First-principles data

HSE06 predicts that C on N's site next to Hf on Al's site in wurtzite AlN in P63mc (charge -1, spin 1/2, about Cs symmetry, nucleus: N with 4 Al at 1.85 to 1.91 Å, 3.6 Å from the atom with the most spin) has a smallest-magnitude principal value of the ¹⁴N hyperfine tensor of 36.5 MHz, a ¹⁴N principal hyperfine coupling constant (middle by magnitude) of 36.7 MHz, a largest-magnitude principal component of the nitrogen-14 hyperfine interaction of 43.7 MHz and a core polarisation term of the ¹⁴N isotropic HFCC of -1.57 MHz.